DFT results

DD-RSH-CAM gives Re at the Ta position in tantalum(V) nitride (space group Cmcm, #63) (site 8f (6 × N, mean bond length 2.09 Å)) a shortest Re–N separation, defect charge +2 of 1.73 Å, a displacement of Re from the lattice site in charge state +2 of 0.14 Å, a shortest Re–N separation, defect charge +1 of 1.72 Å, a displacement of Re from the lattice site in charge state +1 of 0.13 Å, a shortest Re–N separation, defect charge 0 of 1.91 Å and a displacement of Re from the lattice site in charge state 0 of 0.06 Å.